DFT results

low-density non-crystalline InGaZnO4 (mass density 5.24 g/cm³), O atom (bonded to 1 In, 2 Ga and 1 Zn; 2.86 Å from the defect) at interstitial H (charge -1; as H on metal; nearest metals In at 1.8 Å, Zn at 2.7 Å, Zn at 2.7 Å, Ga at 2.9 Å and Ga at 3.3 Å)
functional: DFT (r2SCAN)
remark: such values missed their lab check; a learned potential made the glass; usually not the lowest form at this charge
NQCC C_Q for ¹⁷O: 3.88 MHz
EFG tensor asymmetry: 0.65